Simulation summary

SnNa2K2O4 (C2/m, no. 12)
functional: r2SCAN meta-GGA
lowest optical-branch frequency at the BZ center (negative for an imaginary mode): 116.5 cm^-1

ordered Mg0.5Hg0.5S (R-3m, no. 166)
functional: N12
calculated minimum direct energy gap: 2.121 eV